Computed values

Within r2SCAN+D3(BJ)-ATM+SOC, BiSbSe3 (space group P2/m) is found to have an energy of mixing ΔE$_{mix}$ (reference states: Bi$_2$Se$_3$ and Sb$_2$Se$_3$, both in space group R$\bar{3}$m) of 0.572 meV/atom.